Simulation summary

| Formula | Case | Method | Remark | Result |
|---|---|---|---|---|
| rearranged OH-terminated amorphous InGaZnO₄ with 5.2 OH/nm² replaced by Cl | surface unit cell of 1.16 nm² | r2SCAN+rVV10 | a rebuilt layer, which a real surface needn't reach; from a provisional projection; one patch of a glass that a learned potential made | initial-state average ICOHP of the back bonds to O left unbroken, for surface In that gains 2 added Cl neighbors -3.32 eV; mean ICOHP per intact In–O back bond in the modified surface, surface In carrying 2 added Cl -3.74 eV |
| initially pristine α-quartz SiO₂(0001) siloxane surface in which 7.0 oxygen atoms per nm² have each been exchanged for 2 Cl | surface unit cell of 1.44 nm² | r2SCAN+rVV10 | a rebuilt layer, which a real surface needn't reach; from a provisional projection | mean Si–O back-bond ICOHP on the unmodified surface (bonds that stay intact, surface Si later lifted and bonded to 2 added Cl) -9.07 eV; average ICOHP of the intact Si–O back bonds after modification for a lifted surface Si atom bonded to 2 added Cl -8.61 eV |
| hydroxylated bixbyite In2O3(111), with 3.4 bridging OH per nm², after adsorbing 4.5 HF per nm² | 1.78 nm² cell | r2SCAN+rVV10 | a rebuilt layer, which a real surface needn't reach; from a provisional projection | initial-state average ICOHP of the back bonds to O left unbroken, for surface In that gains 1 added F neighbors -3.65 eV; mean ICOHP per intact In–O back bond in the modified surface, surface In carrying 1 added F -3.51 eV |
| surface obtained from bare rutile TiO₂(110) by removing 2.6 O per nm² and incorporating 2 Br for every O lost | surface unit cell of 1.15 nm² | r2SCAN+rVV10 | a rebuilt layer, which a real surface needn't reach; from a provisional projection; sensitive to the slab's thickness | initial-state average ICOHP of the back bonds to O left unbroken, for surface Ti that gains 1 added Br neighbors -4.12 eV; mean ICOHP per intact Ti–O back bond in the modified surface, surface Ti carrying 1 added Br -4.15 eV |
| hydroxyl-terminated m-HfO₂ (1̄11), 2.3 terminal plus 2.3 bridging OH per nm², at a HF coverage of 6.1 per nm² | surface unit cell of 1.31 nm² | r2SCAN+rVV10 | a rebuilt layer, which a real surface needn't reach; from a provisional projection | initial-state average ICOHP of the back bonds to O left unbroken, for surface Hf that gains 1 added F neighbors -4.40 eV; mean ICOHP per intact Hf–O back bond in the modified surface, surface Hf carrying 1 added F -4.52 eV |
| OH-terminated a-Al₂O₃ with 7.2 HF/nm² adsorbed (rearranged structure) | surface unit cell of 1.11 nm² | r2SCAN+rVV10 | a rebuilt layer, which a real surface needn't reach; from a provisional projection; one patch of a glass that a learned potential made | mean Al–O back-bond ICOHP on the unmodified surface (bonds that stay intact, surface Al later lifted and bonded to 2 added F) -4.61 eV; average ICOHP of the intact Al–O back bonds after modification for a lifted surface Al atom bonded to 2 added F -5.63 eV |